First-principles data

| Formula | Space group | Case | Theory | Result |
|---|---|---|---|---|
| SnPtS₂Se₂ | Pm | bismuth incorporated on the selenium sublattice (Bi_Se) (next to 1 Pt and 2 Sn), on 1 of 8 sublattice sites | r2SCAN+D3(BJ) | computed E_LUMO − E_HOMO 0.000 eV |
| Ge₅C₃ | P-43m | - | hybrid DFT (HSE06) | computed E_LUMO − E_HOMO 0.000 eV |
| Mg₂CdZnS₄ | Pm | phosphorus incorporated on the sulfur sublattice (P_S) (next to 3 Mg and 1 Zn), on 1 of 16 sublattice sites | PBE0 | computed E_LUMO − E_HOMO 1.776 eV; largest atomic spin magnetic moment 0.315 Bohr magnetons |
| P | - | germanium substitutional (Ge_P) in a sheet, on 1 of 32 sublattice sites | HSE06@PBE | computed E_LUMO − E_HOMO 1.093 eV; total magnetic moment per cell 1 Bohr magnetons; largest atomic spin magnetic moment 0.123 Bohr magnetons |